| Crystal | Symmetry | Functional | Average volume per atom [Å3/atom] |
|---|---|---|---|
| AsBGa₃PSb₂ | Pm | r2SCAN+SOC | 22.2 |